{"compound": "tantalum metal", "space_group": "Im-3m", "system": "antimony atoms randomly occupying tantalum lattice sites, 3.0 for every 100 atomic sites of the perfect crystal", "method": "GGA-PBEsol", "typical Sb–Sb NN distance [Å]": 4.79, "typical separation of Sb from its nearest Ta neighbour [Å]": 2.87, "typical Ta–Ta NN distance [Å]": 2.81}